Calculated properties

ilmenite-type ZnGeO3 in R-3, Mn substituting for Ge, 1 in 8 / GGA-PBEsol / substitution energy 0.00 eV
ordered Hg0.6Zn0.4Te in Cm, no. 8, substitutional bismuth impurity at the tellurium site (Bi(Te)) (site 4 of 5), on 1 of 15 sublattice sites / r²SCAN / substitution energy 1.59 eV
Mn2CoAl in F-43m, no. 216, substitutional gold impurity at the cobalt site (Au(Co)), on 1 of 8 sublattice sites / TM (remark: doubtful: it includes the strain energy of another functional's geometry) / substitution energy 0.63 eV
chalcopyrite zinc germanium arsenide in I-42d, no. 122, substitutional tantalum impurity at the zinc site (Ta(Zn)), on 1 of 8 sublattice sites / PET-OMat-S (machine-learned potential) / substitution energy 2.17 eV
wadsleyite (magnesium orthosilicate) in Imma, no. 74, substitutional lead impurity at the silicon site (Pb(Si)), on 1 of 8 sublattice sites / GGA-PBEsol / substitution energy 6.91 eV
Sc3VRu4 in P4/mmm, no. 123, substitutional lanthanum impurity at the scandium site (La(Sc)) (14-fold site), on 1 of 12 sublattice sites / r2SCAN+SOC (remark: doubtful) / substitution energy 1.95 eV
Zr3Ti3Ge2P in P-62m, Mo substituting for Ti, 1 in 9 / HSE (remark: doubtful: it includes the strain energy of another functional's geometry) / substitution energy 1.04 eV
TaSnS2Se2 in P-3m1, no. 164, substitutional antimony impurity at the sulfur site (Sb(S)), on 1 of 8 sublattice sites / PET-OMat-S (machine-learned potential) (remark: doubtful: it includes the strain energy of another functional's geometry) / substitution energy 1.69 eV
Ca5NbN4F2 in Amm2, no. 38, substitutional bismuth impurity at the niobium site (Bi(Nb)), on 1 of 4 sublattice sites / PET-OMat-S (machine-learned potential) / substitution energy 3.89 eV
MoFeRh14 in P4/mmm, no. 123, substitutional palladium impurity at the rhodium site (Pd(Rh)) (site 2 of 5), on 1 of 28 sublattice sites / PET-OMat-S (machine-learned potential) / substitution energy -0.08 eV
LaAu3As2 in P-1, Zr substituting for La, 1 in 4 / GGA-PBEsol / substitution energy 2.21 eV
MgAu3Cu in C2/c, Li substituting for Mg, 1 in 6 / PET-OMAD-S (machine-learned potential) / substitution energy 0.23 eV
Sr6TaO8 in Fm-3m, no. 225, substitutional lead impurity at the strontium site (Pb(Sr)), on 1 of 12 sublattice sites / HSE / substitution energy 2.18 eV
Y2ZnAl in Fm-3m, no. 225, substitutional silver impurity at the zinc site (Ag(Zn)), on 1 of 8 sublattice sites / HSE / substitution energy 0.18 eV
MgMnP in P4/nmm, no. 129, substitutional lead impurity at the magnesium site (Pb(Mg)), on 1 of 8 sublattice sites / GGA-PBEsol / substitution energy 1.88 eV
La2Zn4Al3Si in C222, Ga substituting for Zn (site 2 of 3), 1 in 12 / r²SCAN / substitution energy -0.26 eV
Ti3FeN in Cmcm, no. 63, substitutional sulfur impurity at the nitrogen site (S(N)), on 1 of 6 sublattice sites / SOGGA (remark: doubtful: it includes the strain energy of another functional's geometry) / substitution energy 1.87 eV
Zr8In2C3N3 in P-3m1, no. 164, substitutional tungsten impurity at the zirconium site (W(Zr)) (next to 6 C), on 1 of 24 sublattice sites / MACE-MPA-0 (machine-learned potential) / substitution energy 1.58 eV
Pd5AuIn4 in P4/mmm, no. 123, substitutional lithium impurity at the gold site (Li(Au)), on 1 of 4 sublattice sites / r2SCAN+SOC (remark: doubtful: it includes the strain energy of another functional's geometry) / substitution energy -0.72 eV
Mo3Ge4Si2 in C2/m, no. 12, substitutional indium impurity at the germanium site (In(Ge)) (next to 3 Ge, 5 Mo and 2 Si), on 1 of 12 sublattice sites / HSE / substitution energy 1.34 eV
Ti6PdIn in Pm-3, no. 200, substitutional cobalt impurity at the palladium site (Co(Pd)), on 1 of 4 sublattice sites / r²SCAN / substitution energy 1.29 eV
L1₂-ordered Pt3Ag, substitutional gold impurity at the platinum site (Au(Pt)), on 1 of 24 sublattice sites / r2SCAN+SOC (remark: doubtful: it includes the strain energy of another functional's geometry) / substitution energy 0.11 eV
ZnInAsSe in R3m, no. 160, substitutional gallium impurity at the zinc site (Ga(Zn)), on 1 of 7 sublattice sites / LDA / substitution energy 0.91 eV
Ti3Nb13 in Amm2, Sc substituting for Nb (site 3 of 7), 1 in 26 / r2SCAN+SOC (remark: doubtful: it includes the strain energy of another functional's geometry) / substitution energy 0.52 eV
Sr4Zn in I4/mmm, no. 139, substitutional copper impurity at the zinc site (Cu(Zn)), on 1 of 5 sublattice sites / PET-OMat-S (machine-learned potential) / substitution energy 0.56 eV
IrO2 (iridium dioxide) in P42/mnm, no. 136, substitutional scandium impurity at the iridium site (Sc(Ir)), on 1 of 8 sublattice sites / HSE (remark: doubtful: it includes the strain energy of another functional's geometry) / substitution energy -6.47 eV
In3GaAs2Sb2 in Pmm2, Bi substituting for Sb, 1 in 8 / HSE (remark: doubtful: it includes the strain energy of another functional's geometry) / substitution energy 0.45 eV
SrPtZn in P63/mmc, no. 194, substitutional indium impurity at the zinc site (In(Zn)), on 1 of 8 sublattice sites / GGA-PBEsol / substitution energy 0.14 eV
C11b Cr2Al in I4/mmm, W substituting for Cr, 1 in 18 / optB88-vdW (remark: doubtful: it includes the strain energy of another functional's geometry) / substitution energy 0.51 eV
Bi2CuO4 (copper bismuthate) in I4/mmm, no. 139, substitutional gold impurity at the copper site (Au(Cu)), on 1 of 5 sublattice sites / PET-MAD-S 1.6 (machine-learned potential) / substitution energy 0.86 eV
InGaAlSb3 in Pm, no. 6, substitutional zinc impurity at the aluminum site (Zn(Al)) (site 2 of 2), on 1 of 4 sublattice sites / r²SCAN / substitution energy 0.53 eV
TiCo2Al in P4/mmm, no. 123, substitutional zirconium impurity at the titanium site (Zr(Ti)), on 1 of 8 sublattice sites / SevenNet-l3i5 (machine-learned potential) / substitution energy 0.63 eV